Simulation summary

When a lone Ag ad-atom on Mo(100) is calculated with RPBE (remark: the same calculation in r2SCAN+rVV10 missed its lab check on barriers), the adatom migration barrier for hopping in the most favourable direction is 0.360 eV and the second-lowest directional hopping barrier for surface diffusion is 0.361 eV.
When an isolated Cu adatom on Al(111) under 1.5% biaxial tensile strain is calculated with GGA-PBEsol (remark: not checked against measurements), the adatom migration barrier for hopping in the most favourable direction is 0.034 eV and the activation energy for adatom exchange with a surface atom is 0.397 eV.
When a single Os adatom on bare Ti-terminated TiN(111) is calculated with r2SCAN+rVV10 (remark: this method missed its lab check on barriers; the program warned about an electronic state; the slab's magnetism may be an artefact), the adatom migration barrier for hopping in the most favourable direction is 0.370 eV.
We ran RPBE on a single Mn atom adsorbed on Ti(0001) at a biaxial strain of −3% (remark: not checked against measurements; the adatom is metastable, as it's lower once it enters or rearranges the surface; probably depends on the cell's size; functionals disagree on its spin; the clean slab's structure differs between functionals) and found that its adatom migration barrier for hopping in the most favourable direction is 0.011 eV.
We ran RPBE on an isolated Co adatom on one Pd layer pseudomorphic with Cu(100) (remark: not checked against measurements; the adatom is partly embedded, or the surface buckles under it; probably depends on the cell's size; the added element's arrangement is assumed) and found that its adatom migration barrier for hopping in the most favourable direction is 0.498 eV and its activation energy for adatom exchange with a surface atom is 0.799 eV.
We ran RPBE on an isolated Co adatom on Rh(111) covered with 0.25 ML of C (remark: not checked against measurements; the added element's arrangement is assumed) and found that its adatom migration barrier for hopping in the most favourable direction is 1.455 eV.